Computed values

tetragonal Ga2 Ge1 Te4 [I4̄m2] / DFT (PBEsol) / volume: 26.5 Å³/atom
HgZnTe2 [Pm] / r2SCAN meta-GGA / volume: 31.9 Å³/atom
monoclinic Pt1 Se6 Sn1 V1 [Cm], magnetic moments reversed on every other (001) plane / rVV10 / volume: 23.4 Å³/atom
rhombohedral Br1 Ir1 Te1 [R3m] / r²SCAN+rVV10 / volume: 25.9 Å³/atom
CoNiAl2 [Fm-3m] / r2SCAN meta-GGA / volume: 11.7 Å³/atom
monoclinic Al1 C3 Ga2 Mn3 Sc6 [C2/m] / MACE-MPA-0 (machine-learned potential) / volume: 15.4 Å³/atom
cubic In2 O4 Pb1 [Fd3̄m] / HSE06 hybrid DFT / volume: 15.2 Å³/atom
trigonal ordered Mo₀.₅W₀.₅S₁.₂₅Te₀.₇₅ [P3m1] / HSE06+D3(BJ) / volume: 18.8 Å³/atom